Computed values

TiNbMo2 in Fm-3m, neutral Mo-on-Nb antisite, 32-atom cell; DFT (r2SCAN); N(E) within ~0.4 eV of EF 1.101 states/eV per atom
ScNi4As2 in No. 136, (0 0 1) surface, 7.4 Å thick; hybrid DFT (HSE06); computed Eg 0.00 eV
Ge3Si3N8 in R3, Bi substituting for Ge, 1 in 6; DFT (r2SCAN); lattice parameter a 9.470 angstrom; c 5.874 angstrom; average distance from the impurity site to the 4 nearest atoms 2.156 angstrom; lattice volume change on a per-atom basis 4.933 %
Ga3AlBAs5 in No. 44, Pb at the Al position (PbAl), site fraction 1/5; hybrid DFT (HSE06) (remark: doubtful: it includes the strain energy of another functional's geometry); substitution energy 2.78 eV
CrRu2 in C2/m, (001) surface, 6.0 Å film; BEEF-vdW; vacuum work function 5.03 eV
NbW2S3Se3 in No. 156, Sb at the Nb position (SbNb), site fraction 1/4; HSE06+D3(BJ); substitution energy 4.86 eV
Hf3Sn2S2Se8 in P-3m1; CAM-B3LYP; computed widest band gap in the vicinity of the Fermi level 3.292 eV; computed energy separation between the highest filled and lowest empty states 3.292 eV
Ca2PdAu, (010) film, about 9 Å thick (on the ordered crystal's own axes); DFT-LDA (remark: doubtful); N(E) within ~0.2 eV of EF 0.466 states/eV per atom
ZrNiAuAl in No. 187, neutral Au vacancy (VAu), supercell size: 32 atoms; DFT (r2SCAN); average outward breathing displacement of the defect's nearest neighbours -0.070 angstrom; maximum host-atom displacement 0.193 angstrom
Gd2O3, (11-20) film, with a thickness of about 7 Å; HISS; magnetic moment per atom 2.80 Bohr magnetons per atom
Ag2HgSiSe2Te2 in No. 5, neutral antisite Se on the Si sublattice (SeSi), supercell size: 32 atoms; MN12-SX; computed widest band gap in the vicinity of the Fermi level 0.938 eV; computed energy separation between the highest filled and lowest empty states 0.938 eV
Fe5Pt3Pd2 in P4/mmm, (101) surface, 10.6 Å film; hybrid DFT (HSE06); vacuum work function 4.40 eV
Ta7NbC4 in P3m1, neutral Ta vacancy (site 2 of 7), 48-atom cell, from the pure elements; GAM (remark: doubtful: it includes the strain energy of another functional's geometry); E_f 6.02 eV
Cu4ZnHgSn2Se6Te2 in Cm; WC (remark: doubtful: it includes the strain energy of another functional's geometry); heat of formation -0.19 eV/atom
Ni6In2SnSb in P-6m2, (11-20) surface, 8.3 Å film; DFT (r2SCAN); N(E) within ~0.2 eV of EF 0.640 states/eV per atom
CdSiN2 in No. 33, (0 1 0) surface, 13.3 Å thick; DFT (r2SCAN); computed minimum direct energy gap 2.143 eV
SnSi5C6 in R3, N substituting for C (site 2 of 4), 1 in 24; DFT (r2SCAN); substitution energy 0.89 eV
Ba3Cr2S6 in No. 167, neutral Ba self-interstitial (Ba_{i}), supercell size: 44 atoms; r2SCAN+rVV10 (remark: not the ground state); cell spin magnetic moment 26 μB; largest local spin magnetic moment μ_spin 3.470 μB
Sn5S4Se6 in P3m1, Sb substituting for Sn (site 4 of 5), 1 in 15; r2SCAN+D3(BJ); lattice parameter a 3.763 angstrom; c 30.62 angstrom; average distance from the impurity site to the 6 nearest atoms 2.702 angstrom; lattice volume change on a per-atom basis 0.302 %
CuAl2-type FeGe2, (1 0 0) surface, 8.7 Å thick; DFT (r2SCAN); vacuum work function 4.87 eV
Sc4Ru2ZnGa in No. 166, Al at the Zn position (AlZn), site fraction 1/4; SG4 (remark: doubtful: it includes the strain energy of another functional's geometry); substitution energy -0.20 eV
Pb2Zr3O8 in No. 12; LC-ωPBE; average volume per atom 16.4 Å³/atom
Ti4CrCN4 in No. 166; DFT (r2SCAN); N(E) within ~0.4 eV of EF 0.355 states/eV per atom; spin polarization P close to the Fermi level -13.25 %; largest local spin magnetic moment μ_spin 2.341 μB
Mg5Se4Te in I-4m2, (100) surface, 4.3 Å film; DFT (PBEsol); EA 3.34 eV
wurtz-kesterite Li2ZnGeSe4, Mg at the Li position (MgLi) (site 1 of 2), site fraction 1/8; hybrid DFT (HSE06) (remark: doubtful: it includes the strain energy of another functional's geometry); substitution energy 1.04 eV
Y4HfZrC6 in No. 12; DFT (r2SCAN); average volume per atom 15.1 Å³/atom
Ti2TaGe in P4/mmm; PET-MAD-S 1.6 (machine-learned potential); shear modulus (VRH average) 46.91 GPa; VRH-averaged elastic modulus E 126.0 GPa; C11 161.9 GPa; C12 134.0 GPa; C13 101.2 GPa; C33 207.8 GPa
Ba2GaAsO in P-1, neutral Ga interstitial, 30-atom cell; PBEsol+D3(BJ); computed widest band gap in the vicinity of the Fermi level 0.230 eV; computed energy separation between the highest filled and lowest empty states 0.000 eV
Rh3Ru5 in P2/m; SevenNet-0 (machine-learned potential); shear modulus (VRH average) 38.13 GPa; VRH-averaged elastic modulus E 109.3 GPa; highest Γ-point phonon frequency of the simulation cell 190.3 cm⁻¹; polycrystalline Poisson's ratio ν (Hill average) 0.433; aggregate compressional wave velocity VP 5.193 km/s; shear sound speed (polycrystalline) 1.780 km/s
Ca2PdAl3 in No. 166; DFT (PBEsol); N(E) within ~0.4 eV of EF 0.488 states/eV per atom
Li6P2Te3Se5 in No. 1; DFT (r2SCAN); average ε∞ 5.192; directionally averaged long-wavelength refractive index 2.279
PdCuSn in No. 139, (0 0 1) surface, 13.5 Å thick; r2SCAN+SOC; E_surf 0.82 J m-2